Calculated properties

r2SCAN+U run on rocksalt manganese monoxide finished: net magnetic moment = 0.00 μB per atom
r2SCAN run on cubic silver tetrathioarsenate in P-43m, No. 215, (100) slab, slab: large finished: adsorption energy of Cl by r2SCAN = 0.45 eV
the study of a defect (r2SCAN, against HSE06's band edges) run on Cu2CdGeTe2S2 in C2, interstitial Li finished: defect's formation energy in mid-gap, under the growth that favours it = 1.10 eV, interstitial's formation energy in mid-gap, from its element = -0.98 eV
r2SCAN run on cubic protactinium carbide in Fm-3m, No. 225 finished: shear modulus = 85 GPa, Young's modulus = 220 GPa
r2SCAN run on orthorhombic InCd2CuS4 in Pmn21, No. 31 finished: volume = 23.2 Å³ per atom
HSE06 run on cristobalite-like germanium(IV) selenide in I-42d, No. 122 finished: calculated least direct gap = 2.71 eV, calculated band gap with spin-orbit coupling = 2.30 eV [measured: GeSe2 (P21/c): band gap 2.5 eV (crystalline); GeSe2 (amorphous, glass): optical gap 2.24 eV (approximate)]
r2SCAN+U run on M'-lutetium orthotantalate in P2/c, No. 13 finished: formation energy = -3.62 eV per atom
r2SCAN run on tetragonal Na2RbBN2 in I4/mmm, No. 139 finished: formation energy = -0.66 eV per atom
r2SCAN+DMFT at 600 K with a fixed double counting, paramagnetic, with an assumed rate for phonons run on tetragonal Ti6CN2 in P42/mnm, No. 136, double counting: fixed, kelvin: 600 (remark: with mostly assumed scattering) finished: paramagnet's resistivity at 600 K by DMFT = 58 μΩ cm
HSE06, as a correction to r2SCAN+rVV10 run on manganochromite (manganese(II) chromite), (310) slab finished: ionisation energy by HSE06 = 5.87 eV, electron affinity by HSE06 = 2.06 eV
r2SCAN run on monoclinic Pt5Ca6 in C2/m, No. 12 finished: net magnetic moment = 0.00 μB per atom
HSEsol run on Sr7PbTa16O48 in Cm finished: calculated band gap with spin-orbit coupling = 4.17 eV, density = 8.01 g/cm³, energy above competing phases = 2 meV/atom
r2SCAN run on monoclinic Co2CuLi2O6 in C2/m, No. 12 finished: bulk modulus = 120 GPa
the study of adsorption in HSE06 (starting from r2SCAN's structures) run on chalcopyrite Ga2SbAs, (102) slab finished: adsorption energy of O by HSE06 = 0.93 eV, adsorption energy of S by HSE06 = -0.06 eV, adsorption energy of O less that of S by HSE06 = 0.99 eV
r2SCAN+rVV10, against HSE06's band edges run on orthorhombic GaCuTeSe in I212121, No. 24, substitutional bismuth on the selenium site finished: defect's acceptor level, above the valence-band top = 0.32 eV, defect's deepest level, from the nearer band edge = 0.32 eV
HSE06 run on monoclinic Cr3KS5 in C2/m, No. 12 finished: calculated least direct gap = 2.35 eV